Computed values

| compound | system | functional | remark | XPS chemical shift of Hf 4f7/2 from the substrate component [eV] | Hf 4f7/2 initial-state shift vs. the substrate line [eV] | Hf 4f7/2 final-state shift vs. the substrate line [eV] |
|---|---|---|---|---|---|---|
| amorphous HfO2 with 6.7 F per nm² | surface Hf atom (bonded to 4 O and 2 F, and to O of the adsorbate; 3.4 Å below the adsorbate-free surface's top heavy atom) beside reacted MoO2Cl2 (split into ClMoO2 (on Hf and O) and Cl (on Hf)), coverage 0.84 per nm² | r²SCAN ΔSCF on r²SCAN+rVV10 geometries | its lab check passed, but had no case like this; one small patch, and a learned potential made the glass; the surface is metastable, as it has a lower form; other products may be lower; less sure for a transition metal in a compound | 0.84 | 0.71 | 0.13 |